DFT results

- Cu₃Au₂YO₆ (C2/m), cell parameters taken from YBi₂Cu₃O₆: DFT (r2SCAN) DOS within ~0.4 eV of E_F 0.588 states/eV per atom
- Sr2LiAl7 (P-4m2): DFT (r2SCAN) (remark: doubtful) DOS within ~0.2 eV of E_F 0.313 states/eV per atom
- C₁₁H₇N (P2₁), under an applied pressure of 1.5 GPa: HSE06+D3 longest N bond length in the first coordination shell 1.157 Å, volume strain ε_V -10.39 %
- C8O4Te2 (Pnnm): PBEsol+D3(BJ) (remark: doubtful: it includes the strain energy of another functional's geometry) formation energy from the elements 0.09 eV atom⁻¹
- AgSr₂LiP₂ (P6̄m2): SOGGA11 second-order elastic constant C13 20.87 GPa, second-order elastic constant C33 67.24 GPa, second-order elastic constant C44 31.13 GPa, polycrystalline Poisson's ratio ν (Hill average) 0.205, speed of sound (longitudinal, polycrystalline) 4.729 km s⁻¹, transverse wave speed c_T in a polycrystalline solid 2.879 km s⁻¹
- Al₄Cu₂MoNb (C222): hybrid DFT (HSE06) (remark: doubtful: it includes the strain energy of another functional's geometry) formation energy from the elements -0.18 eV atom⁻¹
- Cr₅Nb (Cmmm): SevenNet-l3i5 (machine-learned potential) K_0 198 GPa
- ZnLiNaS₂ (P3m1), +1.5% biaxial (0001) strain at constant perpendicular cell length: rSCAN effective mass of electrons 0.23 m₀
- Ga₄InP₂As₃ (Imm2), ε = -3% along [010], all other strain components zero: SG4 directionally averaged hole effective mass (harmonic mean) 0.295 m₀
- CuAuTe (Cmcm): MACE-MPA-0 (machine-learned potential) lowest q = 0 optical phonon frequency ν_opt (minus sign if imaginary) 20.20 cm^-1
- Mg₃Hg₂S₄Se (I4̄m2): sX-LDA calculated E_g (direct) 1.944 eV
- AuPd₃Ta₄ (Pm), -0.5% (100) biaxial strain: DFT (r2SCAN) a 5.367 Å, length of lattice vector b 4.578 Å, unit-cell parameter c 5.444 Å, crystallographic density D_x 15.41 g/cc, mean distance to the closest neighbouring atom 2.666 Å, shortest bond length from Au to its first coordination sphere 2.711 Å
- CdHg₂Te₃ (I4/mmm): SevenNet-0 (machine-learned potential) formation energy from the elements -0.13 eV atom⁻¹
- Al₃Ga₄As₇ (C2), C2-type order, 62% pairs of dissimilar atoms: DFT (PBEsol) directionally averaged hole effective mass (harmonic mean) 0.145 m₀
- Si₃Ge₄ (C2/m), under an applied pressure of 4 GPa: DFT (r2SCAN) mean atomic volume 20.6 Å3/atom
- Pt₂SrAs (I4̄2d): DFT (PBEsol) DOS within ~0.2 eV of E_F 0.336 states/eV per atom